Crystal & Space group & Theory & Result \\
\hline
AgBiTe2 (silver bismuth telluride) & R-3m, no. 166 & rev-vdW-DF2 & formation energy -0.1 eV/atom \\
PbGa2O4 & Ama2, no. 40 & DD-RSH-CAM with spin-orbit coupling & calculated band gap 5.8 eV \\
Pt2Cu5 & C2/m & r2SCAN, with independent particles & film's extinction coefficient k at 248 nm 1.67; film's refractive index n at 248 nm 1.53 \\
Pb3SnO8 & Immm & Boltzmann equation in r2SCAN & share of the lattice thermal conductivity that is tunnelling between modes at 300 K by the Boltzmann equation in r2SCAN 2.49 %; mean width of the phonons, as a share of their frequency, at 300 K by the Boltzmann equation in r2SCAN 1.52 % \\